Calculated properties

- Ir(111)–β-YF3-type YF<sub>3</sub>(010) interface: r2SCAN+rVV10 vertical distance across the interface 2.78 Å
- cubic Nb(110)/monoclinic AlGa<sub>3</sub>N<sub>4</sub>(010) [wurtzite (11-20)] interface: r2SCAN+rVV10 shortest interatomic distance across the interface 2.10 Å, dipole potential step across the interface 0.62 eV
- P21/m MoTe2(001) on I4/mmm Ca4Sb2O(001): r2SCAN+rVV10 with HSE06 band edges (remark: this method failed a lab check: a barrier's change between two metals on one substrate) Schottky barrier Φ<sub>n</sub> 1.51 eV, Schottky barrier Φ<sub>p</sub> -0.14 eV
- Cmcm SnSe(010) on Fm-3m K2Te(111): r2SCAN+rVV10 with HSE06 band edges valence band offset of SnSe with respect to K<sub>2</sub>Te 0.79 eV, conduction band offset of SnSe with respect to K<sub>2</sub>Te -1.51 eV
- cubic GaSb(110) grown on cubic La<sub>2</sub>Hf<sub>2</sub>O<sub>7</sub>(110): r2SCAN+rVV10 with HSE06 band edges valence band offset of GaSb with respect to La<sub>2</sub>Hf<sub>2</sub>O<sub>7</sub> 3.42 eV, conduction band offset of GaSb with respect to La<sub>2</sub>Hf<sub>2</sub>O<sub>7</sub> -1.87 eV
- cubic Cr(110)/cubic In<sub>2</sub>O<sub>3</sub>(110) Schottky contact: r2SCAN+rVV10 with HSE06 band edges (remark: this method failed a lab check: a barrier's change between two metals on one substrate) Schottky barrier Φ<sub>n</sub> -0.41 eV, Schottky barrier Φ<sub>p</sub> 3.01 eV
- Fd-3m La2Zr2O7(110) on Pm-3m BaZrO3(110): r2SCAN+rVV10 work of separation per unit area 1.26 J/m², shortest interatomic distance across the interface 2.04 Å, dipole potential step across the interface -0.47 eV
- R-3m Ba3Nb2O8(0001) on P21/c SrBiO3(011): r2SCAN+rVV10 work of separation per unit area 1.09 J/m², shortest interatomic distance across the interface 2.53 Å, dipole potential step across the interface -1.17 eV
- W(110)–orthorhombic perovskite-type NaTaO<sub>3</sub>(010) interface: r2SCAN+rVV10 vertical distance across the interface 2.30 Å
- Si(111)/Re<sub>2</sub>P interface: DFT-r2SCAN interfacial energy 1.02 J/m²
- Si(111)/TiSb interface: r2SCAN with HSE06 band edges (remark: this method failed its lab check) Schottky barrier Φ<sub>n</sub> 0.13 eV, Schottky barrier Φ<sub>p</sub> 0.99 eV
- Ag(001) on C(0001) (graphite structure): r2SCAN+rVV10 (remark: this method failed its lab check) interface separation energy 0.51 J/m², work of adhesion (capped at twice the metal surface energy) 0.51 J/m², Young–Dupré contact angle 128 deg [experimental value: Ag on C (diamond): work of adhesion 0.45 J/m² (1273 K, liquid metal, wetting angle)]
- a-B<sub>0.9</sub>Al<sub>0.1</sub>O<sub>1.5</sub>/GaN: DFT-r2SCAN (remark: a learned potential made the glass) dielectric layer mass density 1.621 g/cm³, high-frequency dielectric constant of the insulator 1.967
- InGaAs<sub>2</sub>(001)/RuO<sub>2</sub> interface: DFT-r2SCAN interfacial energy -1.41 J/m²
- tetragonal AgAlTe<sub>2</sub>(103)/orthorhombic RuAs<sub>2</sub>(001) interface: r2SCAN+rVV10 work of separation per unit area 1.18 J/m², shortest interatomic distance across the interface 2.39 Å, dipole potential step across the interface 0.46 eV
- tetragonal Hf<sub>3</sub>Si<sub>2</sub>(100)/monoclinic LaVO<sub>4</sub>(001) interface: r2SCAN+rVV10 shortest interatomic distance across the interface 2.08 Å, dipole potential step across the interface -0.61 eV
- Pm-3m ScPt(110) on Pa-3 MgSe2(110): r2SCAN+rVV10 shortest interatomic distance across the interface 2.45 Å, dipole potential step across the interface -0.34 eV
- B_Si at the NiSi(100)/Si(111) interface, 1.3×10¹⁴ per cm²: DFT-r2SCAN (remark: a nearly equal site gives another shift; the contact is strongly strained; the reference site may not be converged; an idealized interface; this method failed its lab check) segregation energy from bulk Si -0.60 eV, energy to transfer the dopant from the NiSi interior to the interface -1.10 eV, site energy inside NiSi with respect to that inside Si 0.50 eV
- Al(001)–rutile-type MgF<sub>2</sub>(100) interface: r2SCAN+rVV10 (remark: this method failed a lab check: a work of adhesion's change between two substrates) interface separation energy 0.20 J/m², work of adhesion (capped at twice the metal surface energy) 0.20 J/m², Young–Dupré contact angle 146 deg
- orthorhombic PbZrO<sub>3</sub>(001) (distorted by relaxation)/cubic FeCo(110) interface: r2SCAN+rVV10 (remark: an idealized interface; this method failed its lab check) clamped-ion inverse interface capacitance -0.6 m²/F, clamped-ion EOT penalty -0.2 Å
- PbZrO3/BaZrO3 on BaZrO3(001): a dielectric-dependent hybrid + spin-orbit coupling valence band offset of PbZrO<sub>3</sub> with respect to BaZrO<sub>3</sub> 0.922 eV, calculated bandgap of PbZrO<sub>3</sub> 2.961 eV, calculated bandgap of BaZrO<sub>3</sub> 5.163 eV
- GaSb(110)/Pd interface: r2SCAN with HSE06 band edges (remark: this method failed a lab check: a barrier's change between two contacts on one III–V crystal; this method failed a lab check: a barrier's change between two nitrides or other such compounds on Si or Ge) Schottky barrier Φ<sub>n</sub> 0.43 eV, Schottky barrier Φ<sub>p</sub> 0.10 eV [experimental value: Pd on GaSb: Schottky barrier for electrons 0.6 eV (300 K, n-type; average where reported values spread)]
- cubic GeTe(100) grown on orthorhombic PdSe<sub>2</sub>(001): r2SCAN+rVV10 with HSE06 band edges valence band offset of GeTe with respect to PdSe<sub>2</sub> 0.28 eV
- 6H-SiC(000-1)/Lu<sub>5</sub>Si<sub>3</sub> interface: DFT-r2SCAN interfacial energy 1.53 J/m²